Computed values

compound, space group, system, theory, remark, result
wurtzite AlN with Ca on 8.33% of the cation sites and Hf on 8.33% of the cation sites, -, "(0001) film at -2% biaxial strain, one quasi-random Al40Ca4Hf4N48 cell, uniform polarization reversal through the layered hexagonal structure", LDA, the same calculation in r2SCAN+rVV10 missed its lab check; real films switch at far lower fields, "Ec,int from the path's maximum slope, forward direction 38.7 MV/cm; Ec (intrinsic, max. path slope, backward) 36.9 MV/cm"
MoOCl3(ads) → MoCl3(ads) + O(ads) on Mo(110) at an Al precoverage of 14.3 nm⁻², -, 1.12 nm² cell, harmonic transition-state theory on rev-vdW-DF2, "this method missed its lab check on clean surfaces' barriers; may be too fast, as any rise to the separated fragments isn't counted; further bonds break past the saddle", common logarithm of the reaction probability per molecule striking the surface from the gas at 300 °C 0.0
nucleophilic cleavage of the Si–Si bond by HO2⁻(aq) (O–O intact) in the silicon model cluster Si(SiH3)F2-SiH3, -, "3 further explicit waters, etchant at 1 mol/L, associative path", r2SCAN-D4/SMD//B3LYP-D4, this method missed its lab check; the change with temperature is unreliable; another of the molecules may react from a side branch more easily, "log10 k (Eyring, per bond, k in s⁻¹, 80 °C, 1 M etchant) 4.6"
baddeleyite (zirconia), -, "lanthanum-lanthanum pair (La_{Zr}–La_{Zr}), charge -1, spin 1/2, about C1 symmetry, nucleus: La with 7 O at 2.21 to 2.54 Å, part of the defect, 2.54 Å from the atom with the most spin", DD-PBE0 on HSE06 geometries, this charge is never the stable one, Voronoi spin population of the atom 0.004 electrons
Ta(NtBu)(NEt2)3 adsorbed on bare rutile TiO2(110), -, "coverage 0.65 per nm², reacted: split into TaC12H29N3 (on O) and C4H10N (on Ti), 1 Ta-N bond opened", r2SCAN+rVV10, not checked against measurements; depends on the slab's thickness; other products may be lower, "reactive chemisorption energy, gas-phase reference (negative = exothermic) -2.80 eV"
initial complex formed between RhCl3 and Si2H6 in the gas phase before the oxidative-addition step that yields Rh(SiH3)2Cl3, -, singlet, ωB97X-D3(BJ), a ground state's spin is unsure, "entropy minus the summed entropies of the isolated reactants, all at 1 bar and 298 K -171.3 J/(mol K)"
MgO, Fm-3m, "Al on Mg's site next to N on O's site, charge +1, spin 1/2, about C2v symmetry, nucleus: Al with 5 O at 1.95 to 1.99 Å and 1 N at 1.98 Å, part of the defect, 1.98 Å from the atom with the most spin", PBEsol on HSE06 geometries, the isotropic part lacks core polarization, ²⁷Al isotropic hyperfine coupling constant -24.2 MHz; b(²⁷Al) = (A∥ − A_iso)/2 0.58 MHz
"hydroxylated (111) surface of bixbyite-type In2O3, bearing 3.4 bridging OH groups per square nanometre", -, "reaction OH* + NH3 → NH2* + H2O (surface group's replacement), 1.78 nm² cell", RPBE//r2SCAN+rVV10, not checked against measurements, "E_ads of the unreacted molecule (negative = bound) -0.51 eV; reaction energy from separated reactants to separated products 0.31 eV; ΔE_rxn from the separated reactants to the adsorbed products, prior to desorption -0.09 eV; desorption energy of the gaseous product 0.40 eV"
"tetragonal (P42/nmc) phase of HfO2 doped with K on 6.25% of cation sites, with 4.69% of the O sites vacant for charge compensation", -, "stress-free, one quasi-random Hf30K2O61 cell", r²SCAN, "the same calculation in r2SCAN+rVV10 missed its lab check; the tetragonal cell is distorted, and is tetragonal only on average; the cell is held, and may deform if free", "average low-frequency dielectric constant at constant strain 31.9; minimum principal static dielectric constant (clamped, constant strain) 22.9; second-largest principal static permittivity at constant strain 26.2; ε_max^S (static, largest principal value) 46.6"
an adlayer of Me-amd on Al/Ru-terminated RuAl(110), -, "1.01 nm² cell, Me-amd: N,N'-dimethylacetamidinate", rev-vdW-DF2, "the surface itself rearranges; at best metastable in rev-vdW-DF2; a forced packing, past saturation", "eΦ at an adsorbate coverage of 4.9 per nm² 3.02 eV; mean net charge per adsorbate from Bader analysis, coverage 4.9 per nm² -0.63 e"
MoH* on tetragonal MoSi2(110) (Mo/Si termination), -, -, rev-vdW-DF2, this method missed its lab check, energy of formation from Mo(s) and H2(g) 1.35 eV
Ge(GeH3)2(OH)-GeH3 germanium cluster model with its Ge-Ge bond oxidized by H2O2 and HF in aqueous solution, -, "3 further explicit waters, etchant at 1 mol/L, its parts already together, multistep oxidation", r2SCAN-D4/SMD//B3LYP-D4, this method missed its lab check, "relative Gibbs energy of the pre-reactive complex (25 °C, separated reactants as zero) 9.9 kJ mol⁻¹; ΔG(INT) vs. separated reactants (adduct, 25 °C) 29.7 kJ mol⁻¹; relative Gibbs energy of TS2 at 25 °C (forming Ge-O, breaking Ge-Ge and O-O, transferring H, separated reactants = 0) 98.8 kJ mol⁻¹; relative free energy of the product complex (PC) at 25 °C, with the sum of the isolated reactants set to zero -359.8 kJ mol⁻¹"